Within r2SCAN+rVV10, a surface Ga atom (bonded to 4 O, and to N of the adsorbate; 1.7 Å below the adsorbate-free surface's top heavy atom) beside intact adsorbed HfCp(NMe2)3 on clean surface of InGaZnO4 in the amorphous phase (at a coverage of 0.86/nm²) (remark: one small patch, and a learned potential made the glass) is found to have a shortest bond length Ga-O of 1.85 Å, a longest bond length Ga-O of 2.12 Å and a bond length Ga-N (to the adsorbate) of 1.99 Å.